First-principles data

Formula; Symmetry; System; Theory; Remark; Result
Lu6HgSnO12; R3; -; HSE06; -; calculated band gap 3.93 eV
CrTeI; P3m1; -; HSE06; -; calculated band gap 0.91 eV
PdNbO4; Pc; -; r2SCAN; the magnetic order is undecided; net magnetic moment 0.01 μB/atom
VPdAu; Imm2; -; LDA; -; calculated band gap 0.00 eV
LaSc3Si3; P-1; -; r2SCAN; -; "density 4.01 g/cm³; energy above competing phases 33 meV/atom; cohesive energy 5.09 eV/atom; states at Fermi level 0.68 per eV per atom"
CaPt2O5; P-1; no spin; r2SCAN; -; calculated band gap 1.60 eV
CaAl2HfO6; C2/c; -; r2SCAN; -; calculated band gap 5.67 eV
Mn2IrAl; P4/mmm; -; r2SCAN; -; formation energy -0.53 eV/atom